r²SCAN+rVV10 predicts that Tl2HfI6 (space group No. 148) has a field gradient Vzz (I) of 17.1 ×10²¹ V/m², a field gradient's asymmetry (I) of 0.08, a quadrupole coupling size (I) of 284 MHz and a highest NQR line (I) of 85.1 MHz. r²SCAN+U gives Ba2LuUO6 (space group No. 225) a field gradient Vzz (Ba) of 0.00 ×10²¹ V/m², a field gradient Vzz (Lu) of 0.00 ×10²¹ V/m², a field gradient Vzz (U) of 0.00 ×10²¹ V/m², a field gradient Vzz (O) of -1.33 ×10²¹ V/m², a field gradient's asymmetry (O) of 0.00 and a quadrupole coupling size (O) of 0.824 MHz. r²SCAN+rVV10 predicts that Y5Bi4P (space group No. 87) has a field gradient Vzz (Bi) of 4.00 ×10²¹ V/m², a field gradient's asymmetry (Bi) of 0.29, a quadrupole coupling size (Bi) of 40.8 MHz, a highest NQR line (Bi) of 6.75 MHz, a field gradient Vzz (P) of 1.98 ×10²¹ V/m² and a field gradient's asymmetry (P) of 0.00. r2SCAN meta-GGA predicts that CsGd(NH2)4 (space group No. 9) has a field gradient Vzz (Cs) of 7.80 ×10²¹ V/m², a field gradient's asymmetry (Cs) of 0.34, a quadrupole coupling size (Cs) of 0.647 MHz, a highest NQR line (Cs) of 0.137 MHz, a field gradient Vzz (Gd) of -4.42 ×10²¹ V/m² and a field gradient's asymmetry (Gd) of 0.92. r2SCAN meta-GGA gives BaHAsO4·H2O (space group Pbca) a field gradient Vzz (Ba) of 8.45 ×10²¹ V/m², a field gradient's asymmetry (Ba) of 0.55, a quadrupole coupling size (Ba) of 48.2 MHz, a highest NQR line (Ba) of 25.3 MHz, a field gradient Vzz (As) of 10.3 ×10²¹ V/m² and a field gradient's asymmetry (As) of 0.08. r²SCAN+rVV10 predicts that LiCl5 (space group Cm) has a field gradient Vzz (Li) of 0.133 ×10²¹ V/m², a field gradient's asymmetry (Li) of 0.13, a quadrupole coupling size (Li) of 0.128 MHz and a highest NQR line (Li) of 0.064 MHz. r2SCAN meta-GGA predicts that HfTiZnIn (space group P4mm) has a field gradient Vzz (In) of -12.5 ×10²¹ V/m², a field gradient's asymmetry (In) of 0.00, a quadrupole coupling size (In) of 234 MHz and a highest NQR line (In) of 39.0 MHz. r²SCAN+U gives Ba2Ni(BO3)2 (space group No. 166) a field gradient Vzz (O) of -7.64 ×10²¹ V/m², a field gradient's asymmetry (O) of 0.72, a quadrupole coupling size (O) of 4.73 MHz and a highest NQR line (O) of 1.31 MHz. r2SCAN meta-GGA gives HfTiInC (space group P-3m1) a field gradient Vzz (Hf) of 13.4 ×10²¹ V/m², a field gradient's asymmetry (Hf) of 0.00, a quadrupole coupling size (Hf) of 1092 MHz, a highest NQR line (Hf) of 234 MHz, a field gradient Vzz (Ti) of 2.23 ×10²¹ V/m² and a field gradient's asymmetry (Ti) of 0.00. r2SCAN meta-GGA predicts that Sr5Ga2Ge (space group No. 140) has a field gradient Vzz (Ga) of -6.94 ×10²¹ V/m², a field gradient's asymmetry (Ga) of 0.10, a quadrupole coupling size (Ga) of 28.7 MHz, a highest NQR line (Ga) of 14.4 MHz, a field gradient Vzz (Ge) of 1.19 ×10²¹ V/m² and a field gradient's asymmetry (Ge) of 0.00. r2SCAN meta-GGA gives Y2Co2Ge3 (space group Cmcm) a field gradient Vzz (Co) of -5.11 ×10²¹ V/m², a field gradient's asymmetry (Co) of 0.94, a quadrupole coupling size (Co) of 51.9 MHz and a highest NQR line (Co) of 10.1 MHz. r²SCAN+rVV10 gives LiSn2IBr4 (space group No. 12) a field gradient Vzz (Li) of -0.035 ×10²¹ V/m², a field gradient's asymmetry (Li) of 0.80, a quadrupole coupling size (Li) of 0.034 MHz, a highest NQR line (Li) of 0.019 MHz, a field gradient Vzz (Sn) of 6.37 ×10²¹ V/m² and a field gradient's asymmetry (Sn) of 0.44. r²SCAN+rVV10 gives CrTi2S6 (space group C2/m) a field gradient Vzz (Cr) of -3.15 ×10²¹ V/m², a field gradient's asymmetry (Cr) of 0.89, a quadrupole coupling size (Cr) of 11.4 MHz, a highest NQR line (Cr) of 6.43 MHz, a field gradient Vzz (Ti) of -2.24 ×10²¹ V/m² and a field gradient's asymmetry (Ti) of 0.13. r2SCAN meta-GGA gives Ba3HfRu2O9 (space group No. 194) a field gradient Vzz (Hf) of 2.98 ×10²¹ V/m², a field gradient's asymmetry (Hf) of 0.01, a quadrupole coupling size (Hf) of 243 MHz, a highest NQR line (Hf) of 52.0 MHz, a field gradient Vzz (Ru) of 10.0 ×10²¹ V/m² and a field gradient's asymmetry (Ru) of 0.03. r²SCAN+rVV10 gives InTaOBr2Cl2 (space group No. 5) a field gradient Vzz (In) of -1.63 ×10²¹ V/m², a field gradient's asymmetry (In) of 0.67, a quadrupole coupling size (In) of 30.3 MHz, a highest NQR line (In) of 4.87 MHz, a field gradient Vzz (Ta) of -59.1 ×10²¹ V/m² and a field gradient's asymmetry (Ta) of 0.29. r²SCAN+rVV10 predicts that Tb4Bi3 (space group No. 220) has a field gradient Vzz (Bi) of 16.5 ×10²¹ V/m², a field gradient's asymmetry (Bi) of 0.00, a quadrupole coupling size (Bi) of 168 MHz and a highest NQR line (Bi) of 28.0 MHz. r2SCAN meta-GGA gives YCu11Al (space group No. 12) a field gradient Vzz (Y) of -1.73 ×10²¹ V/m², a field gradient's asymmetry (Y) of 0.53, a field gradient Vzz (Al) of -1.72 ×10²¹ V/m², a field gradient's asymmetry (Al) of 0.55, a quadrupole coupling size (Al) of 6.09 MHz and a highest NQR line (Al) of 1.73 MHz. r2SCAN meta-GGA predicts that Ti4NbCo5 (space group No. 123) has a field gradient Vzz (Nb) of 0.65 ×10²¹ V/m², a field gradient's asymmetry (Nb) of 0.00, a quadrupole coupling size (Nb) of 5.00 MHz and a highest NQR line (Nb) of 0.834 MHz. r2SCAN meta-GGA predicts that Cs2Zn2O3 (space group No. 12) has a field gradient Vzz (Cs) of -10.4 ×10²¹ V/m², a field gradient's asymmetry (Cs) of 0.31, a quadrupole coupling size (Cs) of 0.864 MHz, a highest NQR line (Cs) of 0.183 MHz, a field gradient Vzz (Zn) of 6.19 ×10²¹ V/m² and a field gradient's asymmetry (Zn) of 0.26. r²SCAN+rVV10 predicts that MgCdInCl5 (space group C2/c) has a field gradient Vzz (In) of 5.11 ×10²¹ V/m², a field gradient's asymmetry (In) of 0.15, a quadrupole coupling size (In) of 95.5 MHz and a highest NQR line (In) of 15.9 MHz. r2SCAN meta-GGA predicts that LiAgPd2F6 (space group R3) has a field gradient Vzz (Li) of 0.071 ×10²¹ V/m², a field gradient's asymmetry (Li) of 0.00, a quadrupole coupling size (Li) of 0.069 MHz, a highest NQR line (Li) of 0.034 MHz, a field gradient Vzz (Ag) of 6.63 ×10²¹ V/m² and a field gradient's asymmetry (Ag) of 0.00. r²SCAN+rVV10 gives TlPbGeTe3 (space group P21/m) a field gradient Vzz (Tl) of 14.1 ×10²¹ V/m², a field gradient's asymmetry (Tl) of 0.27, a field gradient Vzz (Pb) of -13.0 ×10²¹ V/m², a field gradient's asymmetry (Pb) of 0.20, a field gradient Vzz (Ge) of -6.73 ×10²¹ V/m² and a field gradient's asymmetry (Ge) of 0.24. r2SCAN meta-GGA gives DyRhIn (space group No. 189) a field gradient Vzz (In) of -2.48 ×10²¹ V/m², a field gradient's asymmetry (In) of 0.47, a quadrupole coupling size (In) of 46.3 MHz and a highest NQR line (In) of 7.58 MHz. r2SCAN meta-GGA predicts that IrPtP (space group No. 14) has a field gradient Vzz (P) of -2.94 ×10²¹ V/m² and a field gradient's asymmetry (P) of 0.69.